Computed values

a-GaZnO (Ga:Zn = 1:1), Ga atom (bonded to 4 O; 3.85 Å from the defect) (the lower in coupling of 2 such) at an O vacancy (charge +2; the missing O was bonded to 1 Ga and 3 Zn; nearest metals Ga at 2.1 Å, Zn at 2.7 Å, Zn at 2.8 Å, Zn at 2.9 Å and Ga at 3.2 Å) by r2SCAN meta-GGA (remark: such values missed their lab check; a learned potential made the glass; includes a lasting rearrangement of the glass) → ⁷¹Ga quadrupolar coupling constant C_Q -16.6 MHz, quadrupolar asymmetry parameter ηQ 0.78
amorphous Ga-Zn oxide (Ga:Zn = 2:1), Ga atom (bonded to 4 O at 1.81 to 1.96 Å) (the higher in coupling of 2 such), defect-free, quenched sample 4 by LAK on r2SCAN geometries (remark: such values missed their lab check; a learned potential made the glass) → ⁷¹Ga quadrupolar coupling constant C_Q 25.7 MHz